First-principles data

With r²SCAN+rVV10, we obtain for KCs3Br4 (space group Cmmm, orthorhombic) a hole effective mass along the b axis of 2.3 m_0, a hole mass along the a-axis of 2.9 m_0 and a hole effective mass along c of 3.0 m_0.